DFT results

We ran scalar-relativistic CCSD(T) on a pair of neutral Cr atoms in vacuum (lowest-energy state found, zero impact parameter, as a function of c.m. collision energy) (remark: not checked against measurements) and found that its distance of closest approach (at 30 eV) is 1.072 Å, its distance of closest approach (at 100 eV) is 0.871 Å, its distance of closest approach (at 300 eV) is 0.686 Å, its distance of closest approach (at 1000 eV) is 0.507 Å and its distance of closest approach (at 3000 eV) is 0.3417 Å.
When an isolated system of one neutral niobium atom and one neutral iridium atom (lowest-energy state found, zero impact parameter, as a function of c.m. collision energy) is calculated with scalar-relativistic MP2 (remark: not checked against measurements), the distance of closest approach (at 300 eV) is 0.947 Å, the distance of closest approach (at 1000 eV) is 0.718 Å and the distance of closest approach (at 3000 eV) is 0.527 Å.
We ran scalar-relativistic Hartree-Fock on an isolated pair of neutral Fe and Cs atoms (lowest electronic state found, head-on collision, by centre-of-mass energy) (remark: not checked against measurements) and found that its distance of closest approach (at 3 eV) is 2.409 Å, its distance of closest approach (at 10 eV) is 1.821 Å, its distance of closest approach (at 30 eV) is 1.451 Å, its distance of closest approach (at 100 eV) is 1.122 Å, its distance of closest approach (at 300 eV) is 0.874 Å and its distance of closest approach (at 1000 eV) is 0.626 Å.
When an isolated system of one neutral hydrogen atom and one neutral zirconium atom (lowest-energy state found, zero impact parameter, as a function of c.m. collision energy) is calculated with scalar-relativistic PBE0 (remark: not checked against measurements), the distance of closest approach (at 1000 eV) is 0.181 Å and the distance of closest approach (at 3000 eV) is 0.0960 Å.